{"compound": "VB2", "system": "(11-20) film, about 8 Å thick, with Mo for the outermost V", "method": "DFT (PBE)", "density of states within about 0.2 eV of the Fermi energy [states/eV per atom]": 0.429}
{"compound": "Heusler Co2MnSb", "space_group": "Fm-3m, No. 225", "method": "r2SCAN+rVV10", "remark": "doubtful", "density of states within about 0.2 eV of the Fermi energy [states/eV per atom]": 0.189, "spin polarisation of the electronic states near the Fermi level [%]": 99.95}
{"compound": "LuF3", "space_group": "P-3c1", "system": "(0001) surface, 6.8 Å film", "method": "optB88-vdW", "calculated energy band gap [eV]": 6.9}
{"compound": "MoVN2", "space_group": "P63/mmc, No. 194", "method": "DFT (LDA)", "cell length a [Å]": 2.779, "lattice parameter c [Å]": 10.75, "theoretical density [g/cm^3]": 8.077, "mean NN distance [Å]": 2.081, "minimum nearest-neighbour distance [Å]": 2.069}
{"compound": "Cu4SrBaO4", "space_group": "I-4m2, No. 119", "method": "rigid-ion Morse (force field)", "remark": "doubtful: it relaxed to a cell whose proportions differ from the given one's by over 8%", "average volume per atom [Å^3/atom]": 15}
{"compound": "BeCl2", "space_group": "P-3m1, No. 164", "system": "sheet, 1 layer", "method": "HSE06@PBE", "electron affinity χ [eV]": 1.2}
{"compound": "Pt3NiSi4", "space_group": "Pm, No. 6", "method": "DFT (r2SCAN)", "density of states within about 0.4 eV of the Fermi energy [states/eV per atom]": 0.259}
{"compound": "SrBaK5Sb3", "space_group": "I-4m2, No. 119", "method": "PET-MAD-S 1.6 (machine-learned potential)", "shear modulus (VRH average) [GPa]": 9.91, "polycrystalline Young's modulus (Hill) [GPa]": 24.72, "maximum phonon frequency at Γ (simulation cell) [1/cm]": 136.4, "ΔH_mix relative to K5Sr2Sb3 (I4/mmm) and K5Ba2Sb3 (I4/mmm) [meV atom⁻¹]": 6.178}
{"compound": "LuAl2GaO6", "space_group": "Cm", "method": "DFT (PBE)", "average distance from Ga to its 4 nearest neighbors [Å]": 2.032, "average distance from Al to its 4 nearest neighbors [Å]": 1.798}
{"compound": "2H-Si", "system": "(11-20)-oriented surface, 7.7 Å film, hydrogen-capped", "method": "PW91", "E_vac − E_VBM [eV]": 5.0}
{"compound": "Ni2LuB2C", "space_group": "I4/mmm, No. 139", "system": "(100)-oriented surface, 5.1 Å film", "method": "DFT (PBE)", "remark": "doubtful: it includes the strain energy of another functional's geometry", "surface energy σ [J/m^2]": 2.3}
{"compound": "GeSiO4", "space_group": "P21/c, No. 14", "system": "(001)-oriented surface, 4.7 Å film", "method": "PBEsol+D3", "electron affinity χ [eV]": 3.8}
{"compound": "SnGe", "space_group": "F-43m, No. 216", "method": "PBE+D3(BJ)", "remark": "doubtful", "density of states within about 0.2 eV of the Fermi energy [states/eV per atom]": 0.036}
{"compound": "W3Ti2", "space_group": "C2/m, No. 12", "system": "(100)-oriented surface, 6.4 Å film", "method": "DFT (PBEsol)", "surface energy σ [J/m^2]": 3.6}
{"compound": "Sr4SSe3", "space_group": "R-3m, No. 166", "system": "Bi replacing S, 1 in 4", "method": "SCAN", "net spin magnetic moment per cell [Bohr magnetons]": 1, "largest single-site spin moment (m_max) [Bohr magnetons]": 0.458}
{"compound": "SnO", "space_group": "Pmn21, No. 31", "method": "r2SCAN+rVV10", "cell length a [Å]": 3.312, "lattice constant b [Å]": 5.770, "lattice parameter c [Å]": 3.953, "theoretical density [g/cm^3]": 5.921, "mean NN distance [Å]": 2.124, "average layer spacing d_avg [Å]": 5.770, "experiment": "SnO (tetragonal, P4/nmm): density 6.45 g/cm³ (298 K)"}
{"compound": "TiMoSe2Te2", "space_group": "P3m1, No. 156", "system": "Bi replacing Se (next to 3 Ti), 1 in 8", "method": "rev-vdW-DF2", "density of states within about 0.4 eV of the Fermi energy [states/eV per atom]": 0.501}
{"compound": "AlGa5As6", "space_group": "Cm, No. 8", "system": "(010)-oriented surface, 6.1 Å film", "method": "HSE06@PBE", "calculated energy band gap [eV]": 0.9}
{"compound": "Zn", "space_group": "Cmcm, No. 63", "method": "DFT (PBEsol)", "density of states within about 0.4 eV of the Fermi energy [states/eV per atom]": 0.202, "unscreened plasma energy averaged over polarisation directions [eV]": 9.208, "ρ × λ (directional average) [10⁻¹⁶ Ω m²]": 9.357, "experiment": "Zn (P63/mmc): plasma energy 10 eV"}
{"compound": "LaCeTe6", "space_group": "Amm2, No. 38", "system": "sheet, 1 layer", "method": "PBE+D3(BJ)", "formation energy [eV per atom]": -1.0}
{"compound": "Y2Sc2In3N7", "space_group": "Imm2", "system": "C substituting for N (site 1 of 7), 7.14% C", "method": "r2SCAN+rVV10", "remark": "doubtful: the moment doesn't fit the electron count, so bands are partly filled on this k-mesh", "net spin magnetic moment per cell [Bohr magnetons]": 0.875, "largest single-site spin moment (m_max) [Bohr magnetons]": 0.338}
{"compound": "In6PAs5", "space_group": "Cm, No. 8", "system": "neutral As vacancy (site 5 of 5), 36-atom cell", "method": "DFT (r2SCAN)", "mean radial shift ⟨Δr⟩ of the defect's first neighbours (negative if inward) [Å]": -0.226, "largest host-atom relaxation distance [Å]": 0.725}
{"compound": "BiSbSeTe2", "space_group": "R3m, No. 160", "method": "PET-MAD-S 1.6 (machine-learned potential)", "remark": "doubtful: it includes the strain energy of another functional's geometry", "formation energy [eV per atom]": -0.3}
{"compound": "AlZnScO4", "space_group": "R3m, No. 160", "system": "(11-20)-oriented surface, 6.4 Å film", "method": "DFT (LDA)", "calculated energy band gap [eV]": 3.2}
{"compound": "TiNiSi4", "space_group": "P4/mmm", "system": "(101) surface, 9.5 Å film", "method": "DFT (PBEsol)", "surface energy σ [J/m^2]": 1.6}
{"compound": "ZrHf3Se6S2", "system": "sheet", "method": "rev-vdW-DF2", "formation energy [eV per atom]": -1.4}
{"compound": "MoW2Si6", "space_group": "I4/mmm, No. 139", "system": "(110)-oriented surface, 4.5 Å film", "method": "DFT (r2SCAN)", "remark": "doubtful: it includes the strain energy of another functional's geometry", "surface energy σ [J/m^2]": 2.3}
{"compound": "SnSiO4", "space_group": "Pmn21, No. 31", "system": "(100)-oriented surface, 7.5 Å film", "method": "RPBE", "E_vac − E_VBM [eV]": 6.2}
{"compound": "PbF2", "space_group": "Fm-3m, No. 225", "system": "(111)-oriented surface, 13.8 Å film", "method": "DFT (PBE)", "mean NN distance [Å]": 2.507, "vertical distance between the film's topmost and bottommost nuclei [Å]": 11.74, "minimum nearest-neighbour distance [Å]": 2.474}
{"compound": "W2SeTe3", "space_group": "P3m1, No. 156", "system": "Ta replacing W (next to 3 Se and 3 Te), 25% Ta", "method": "DFT (PBEsol)", "remark": "doubtful: the moment doesn't fit the electron count, so bands are partly filled on this k-mesh", "net spin magnetic moment per cell [Bohr magnetons]": 0.561, "largest single-site spin moment (m_max) [Bohr magnetons]": 0.495}
{"compound": "WN", "space_group": "P63mc, No. 186", "system": "(10-10)-oriented surface, 7.6 Å film", "method": "DFT (r2SCAN)", "work function Φ [eV]": 4.3, "experiment": "WN (phase not stated): work function 5 eV (capacitor top electrode material)"}
{"compound": "Si4Ge3C", "space_group": "P3m1, No. 156", "method": "DFT (r2SCAN)", "formation energy [eV per atom]": 0.3}